Simulation summary

## Ir on W's site in amorphous W36Si14N50, mean over sites
DFT-r2SCAN results
remark: not checked against measurements; a learned potential made the glass; some hops don't start from their lowest state; only 2 sites gave a value; sites were chosen for an easy hop of the host's atom
binding energy to a neighbouring W vacancy (positive if they attract): -0.14 eV

## Ru on W's site in amorphous W36Si14N50, mean over sites
RPBE on r2SCAN geometries results
remark: not checked against measurements; a learned potential made the glass; only 2 sites gave a value; sites were chosen for an easy hop of the host's atom
binding energy to a neighbouring W vacancy (positive if they attract): -0.13 eV

## substitutional ruthenium on an tungsten site in a-Ru46W28N26, mean over sites
RPBE on r2SCAN geometries results
remark: not checked against measurements; a learned potential made the glass; only 2 sites gave a value; sites were chosen for an easy hop of the host's atom
binding energy to a neighbouring W vacancy (positive if they attract): -0.06 eV

## substitutional rhodium on an tungsten site in a-W2C, mean over sites
DFT-r2SCAN results
remark: not checked against measurements; a learned potential made the glass; sites were chosen for an easy hop of the host's atom
binding energy to a neighbouring W vacancy (positive if they attract): -0.13 eV
barrier to hop into a neighbouring W vacancy: 0.44 eV
activation energy of the vacancy hop relative to W's own (barrier difference less binding): -0.27 eV

## substitutional ruthenium on an tungsten site in a-Ta40W35Si25, mean over sites
PBEsol on r2SCAN geometries results
remark: not checked against measurements; a learned potential made the glass; only 2 sites gave a value; sites were chosen for an easy hop of the host's atom
binding energy to a neighbouring W vacancy (positive if they attract): 0.15 eV
barrier to hop into a neighbouring W vacancy: 1.28 eV
activation energy of the vacancy hop relative to W's own (barrier difference less binding): -0.36 eV

## substitutional niobium on an tungsten site in a-WN, mean over sites
PBEsol on r2SCAN geometries results
remark: not checked against measurements; a learned potential made the glass; sites were chosen for an easy hop of the host's atom
binding energy to a neighbouring W vacancy (positive if they attract): -0.15 eV
barrier to hop into a neighbouring W vacancy: 0.93 eV
activation energy of the vacancy hop relative to W's own (barrier difference less binding): -0.12 eV

## substitutional phosphorus on an tungsten site in a-WN, mean over sites
RPBE on r2SCAN geometries results
remark: not checked against measurements; a learned potential made the glass; some hops don't start from their lowest state; only 2 sites gave a value; sites were chosen for an easy hop of the host's atom
binding energy to a neighbouring W vacancy (positive if they attract): -0.02 eV
activation energy of the vacancy hop relative to W's own (barrier difference less binding): -0.91 eV

## substitutional iridium on an tungsten site in a-W64B20N16, mean over sites
RPBE on r2SCAN geometries results
remark: not checked against measurements; a learned potential made the glass; sites were chosen for an easy hop of the host's atom
binding energy to a neighbouring W vacancy (positive if they attract): 0.14 eV
barrier to hop into a neighbouring W vacancy: 0.72 eV
activation energy of the vacancy hop relative to W's own (barrier difference less binding): -0.17 eV

## V-for-W substitution in amorphous W2N, mean over sites
RPBE on r2SCAN geometries results
remark: not checked against measurements; a learned potential made the glass; sites were chosen for an easy hop of the host's atom
binding energy to a neighbouring W vacancy (positive if they attract): -0.11 eV
barrier to hop into a neighbouring W vacancy: 1.07 eV
activation energy of the vacancy hop relative to W's own (barrier difference less binding): -0.42 eV

## substitutional indium on an tungsten site in a-W2N, mean over sites
DFT-r2SCAN results
remark: not checked against measurements; a learned potential made the glass; some hops differ from the host atom's; sites were chosen for an easy hop of the host's atom
binding energy to a neighbouring W vacancy (positive if they attract): 0.46 eV

## substitutional rhenium on an tungsten site in a-WN, mean over sites
RPBE on r2SCAN geometries results
remark: not checked against measurements; a learned potential made the glass; some hops don't start from their lowest state; sites were chosen for an easy hop of the host's atom
binding energy to a neighbouring W vacancy (positive if they attract): 0.01 eV
barrier to hop into a neighbouring W vacancy: 1.22 eV
activation energy of the vacancy hop relative to W's own (barrier difference less binding): -0.01 eV

## substitutional boron on an tungsten site in a-W2N, mean over sites
PBEsol on r2SCAN geometries results
remark: not checked against measurements; a learned potential made the glass; some hops differ from the host atom's; only 1 site gave a value; sites were chosen for an easy hop of the host's atom
binding energy to a neighbouring W vacancy (positive if they attract): 0.11 eV
activation energy of the vacancy hop relative to W's own (barrier difference less binding): -0.04 eV

## substitutional tantalum on an tungsten site in a-W2N, mean over sites
RPBE on r2SCAN geometries results
remark: not checked against measurements; a learned potential made the glass; sites were chosen for an easy hop of the host's atom
binding energy to a neighbouring W vacancy (positive if they attract): 0.09 eV
activation energy of the vacancy hop relative to W's own (barrier difference less binding): -0.62 eV

## substitutional copper on an tungsten site in a-W50Si20N30, mean over sites
DFT-r2SCAN results
remark: not checked against measurements; a learned potential made the glass; the glass settled further at some sites; some hops differ from the host atom's; sites were chosen for an easy hop of the host's atom
binding energy to a neighbouring W vacancy (positive if they attract): 0.46 eV
activation energy of the vacancy hop relative to W's own (barrier difference less binding): -1.53 eV